Calculated properties

* AcH2 (Fm-3m), (111) surface, 6.7 Å film: r²SCAN work function 2.03 eV
* Ni2Y2Ge (Immm), (100) facet, 6.1 Å thick: r²SCAN work function 3.43 eV
* In, (100) film, about 8 Å thick, with Al for the outermost In: PBEsol work function 4.13 eV
* palladium (Pd), (001) facet, 5.9 Å thick: vdW-DF-cx work function 5.16 eV [experiment: Pd (fcc (A1), Fm-3m): work function 4.99 eV]
* dibarium nitride (Ba2N) (R-3m), (10-11) facet, 6.7 Å thick: PBEsol work function 2.17 eV
* β-MoB (Cmcm), (001) surface, 6.1 Å film: r²SCAN work function 4.22 eV
* Mo3NaS3 (P6_3/m), (0001) facet, 11.1 Å thick: LDA work function 4.85 eV
* MoWGe2Si2 (C2/m), (100) facet, 8.0 Å thick: PBEsol work function 4.51 eV